Calculated properties

Crystal & Case & Method & Remark & Segregation energy from an interstitial site in bulk NiAl (negative if bound) (most stable site) [eV] \\
\hline
Σ3 (111)[1-10] symmetric tilt grain boundary in CsCl-type NiAl with interstitial B & 1 solute atom per 0.57 nm² & RPBE & not checked against measurements & -1.24 \\